Computed values

Crystal  System  Method  Remark  log10 of the back-reaction rate constant in s⁻¹ at 400 °C
W (110), bare  reaction WF6 → WF5* + F* at a full inhibitor layer of acetic acid (bound by AcOH → C2H3O2* + ½ H2; 7.4 per nm²), less one molecule per cell,, surface cell area 1.48 nm², p = 10 Pa  transition-state theory on optB88-vdW//r2SCAN+rVV10  not checked against measurements; from a constrained structure, not a true saddle; the inhibitors move aside, over an unknown barrier; with estimated vibrations  3.0